Computed values

compound  symmetry  theory  net moment [μB per atom]
Mg2CdBi2  P2/m  r²SCAN+rVV10  0.00
Sc3MgPtP5  R-3m  r²SCAN+rVV10  0.00
Cr6Ru  P2_1/m  r2SCAN meta-GGA  0.00
Li2Cu4AlAsCl  P4/nmm  r2SCAN meta-GGA  0.00
Li3Mn8Ga5  Pm-3m  r2SCAN meta-GGA  0.00
BTe  P-3  r²SCAN+rVV10  0.00
Cu3InO3  R-3c  r2SCAN meta-GGA  0.00
CuC  P-3m1  r²SCAN+rVV10  0.00
TlAg2AsS4  I-42m  r2SCAN meta-GGA  0.00
ZrSe4  P2_1/m  r²SCAN+rVV10  0.00
Co10Ge3Si3  P-62m  r2SCAN meta-GGA  0.66
anatase-type ZrO2  I4_1/amd  r²SCANh  0.00